| Compound | Space group | System | Functional | Remark | Result |
|---|---|---|---|---|---|
| Cu3SbS4 | P-43m, no. 215 | Mg incorporated on the Cu sublattice, 1 in 12 | BEEF-vdW | doubtful: it includes the strain energy of another functional's geometry | energy of substitution -2.0 eV |
| Ta2C | P-31m | (10-10) surface, 7.8 Å film | r²SCAN+SOC | - | work function φ 3.5 eV |
| orthorhombic perovskite KMnF3 | Pnma, no. 62 | Cd incorporated on the Mn sublattice, 1 in 8 | r²SCAN+rVV10 | not the ground state | total magnetization of the cell 35 μB; max. atomic spin moment ms 4.442 μB |
| Ca3Zn2Ge4 | C2/m, no. 12 | (010) surface plane, 4.2 Å film | r2SCAN | - | work function φ 3.2 eV |
| BeZnSe2 | P-4m2 | Cl substituting for Se, 1 in 16 | r2SCAN | - | energy of substitution 2.1 eV |
| LaTiNbO6 | C2, no. 5 | N incorporated on the O sublattice (site 2 of 6), 1 in 24 | HSE06 | - | energy of substitution 5.8 eV |
| VFeGa | I4mm, no. 107 | (110) surface plane, 10.0 Å film | PBEsol | - | D(E) averaged from about 0.2 eV below to about 0.2 eV above EF 0.930 states/eV per atom |
| WIr3Co2 | - | (110) film, about 8 Å thick (on the ordered crystal's own axes), with Ru for the outermost Co | HISS | doubtful | work function φ 4.7 eV |
| SrCuBi | Cmcm, no. 63 | - | HSEsol | - | average volume per atom 27 Å3/atom |
| EuCdSn | P63mc, no. 186 | - | PBEsol | - | magnetic moment 2.3 μB/atom |
| MgZnSe2 | Cmmm | - | r2SCAN | - | computed band gap Eg 2.4 eV |
| InSb | P3m1, no. 156 | Te incorporated on the In sublattice, 1 in 18 | PBEsol | doubtful | total magnetization of the cell 0.250 μB; max. atomic spin moment ms 0.053 μB |